DFT results

Crystal & Space group & Method & Calculated E$_{g}$^dir [eV] & Calculated band gap including spin-orbit coupling [eV] \\
\hline
Ta$_{2}$CuNa$_{3}$Sb$_{2}$O$_{12}$ & P4$_{2}$/n, No. 86 & HSE06 & 1.54 & 1.50 \\